HSE06 run on beta-trisilicon tetranitride, Taᵢ, charge +3, spin 1, about S6 symmetry, nucleus: Si with 4 N at 1.72 to 1.75 Å, 4.55 Å from the atom with the most spin, mean of 6 alike (remark: the isotropic part lacks core polarization) finished: ²⁹Si principal hyperfine coupling constant (smallest in magnitude) = -0.16 MHz, middle principal silicon-29 HFC value by magnitude = -0.34 MHz, silicon-29 hyperfine interaction along the principal axis of strongest coupling = -0.65 MHz
HSE06 run on diamond cubic Si in Fd-3m, interstitial C next to interstitial C, charge -1, spin 1/2, about Cs symmetry, nucleus: Si with 2 C at 1.78 to 1.86 Å and 3 Si at 2.32 to 2.48 Å, 1.86 Å from the atom with the most spin, mean of 2 alike (remark: the isotropic part lacks core polarization) finished: ²⁹Si principal hyperfine coupling constant (smallest in magnitude) = 27.8 MHz, middle principal silicon-29 HFC value by magnitude = 30.3 MHz, silicon-29 hyperfine interaction along the principal axis of strongest coupling = 30.5 MHz
HSE06 run on low quartz (silicon(IV) oxide), Sc(Si), charge 0, spin 1/2, about C1 symmetry, nucleus: Si with 4 O at 1.59 to 1.67 Å, 1.67 Å from the atom with the most spin (remark: HSE06, which gave the structure, may spread the hole too far; the isotropic part lacks core polarization) finished: ²⁹Si principal hyperfine coupling constant (smallest in magnitude) = 31.8 MHz, middle principal silicon-29 HFC value by magnitude = 34.1 MHz, silicon-29 hyperfine interaction along the principal axis of strongest coupling = 35.2 MHz
HSE06 run on 4H-carborundum, Co(Si), 4H polytype, charge -1, spin 2, on the hexagonal site of Si, about Cs symmetry, nucleus: Si with 4 C at 1.85 to 1.90 Å, 3.07 Å from the atom with the most spin, mean of 3 alike (remark: the ground state is unsure; the isotropic part lacks core polarization) finished: ²⁹Si principal hyperfine coupling constant (smallest in magnitude) = -3.93 MHz, middle principal silicon-29 HFC value by magnitude = -4.29 MHz, silicon-29 hyperfine interaction along the principal axis of strongest coupling = -6.26 MHz